r2SCAN run on Ta3FeCa3RbO13 in P21 finished: net magnetic moment = 0.00 μB per atom
r2SCAN+rVV10 run on Cd2Ca3As2Se2(0001) surface in R-3m finished: surface energy = 0.70 J/m²